According to r2SCAN+rVV10, SeS2 [P1] has an electron mass 11° off the c-axis of 0.52 m₀, an effective electron mass along a direction 17° from [010] of 3.4 m₀ and a conduction-band effective mass 13° off the bc-plane normal of 8.9 m₀.
According to r2SCAN, Ti3Ru4Ga [R-3m] has a minimum Ti–Ru interatomic distance of 2.58 angstrom and a minimum Ru–Ga interatomic distance of 2.64 angstrom.